First-principles data

compound & symmetry & functional & E$_{vac}$ − E$_{F}$ [eV] \\
\hline
(001) Zr$_{5}$N$_{4}$ surface & I4/m, no. 87 & r2SCAN & 2.65 \\
(0001) ScMgIn surface & P6$_{3}$/mmc, no. 194 & r2SCAN & 3.67 \\